{"compound": "NiPd14Ga", "space_group": "Amm2", "method": "DFT (r2SCAN)", "E_form [eV atom⁻¹]": -0.1}
{"compound": "C6H14Cl2N8Sn", "space_group": "P21/c", "method": "r2SCAN+rVV10", "electron density-of-states effective mass [m_e]": 8.8, "effective DOS N_c (T = 300 K) [cm^-3]": 6.6e+20, "E_CB2 − E_CB1 [eV]": 0.00, "hole effective mass [m_e]": 6.4, "m_dh* [m_e]": 12, "valence band effective density of states N_v at 300 K [cm^-3]": 1e+21}